Calculated properties

[HSE] YCu2O4 in No. 15, substitutional As impurity at the O site, 1/16 substitution: average DOS within approximately ±0.4 eV of the Fermi level = 0.000 states/eV per atom, net spin magnetisation per cell = 5 μB, highest spin magnetic moment among all atomic sites = 0.716 μB
[GGA-PBEsol] MgTi2O4 in No. 63 (remark: doubtful: the average over energy may be far from the value at the Fermi level itself, and can even change the other way): average DOS within approximately ±0.4 eV of the Fermi level = 0.409 states/eV per atom
[r²SCAN] AuAg2GeSe4 in I-4: average DOS within approximately ±0.4 eV of the Fermi level = 0.503 states/eV per atom
[r²SCAN] HfZr2N in No. 166, substitutional O impurity at the N site, 1/7 substitution: average DOS within approximately ±0.4 eV of the Fermi level = 0.862 states/eV per atom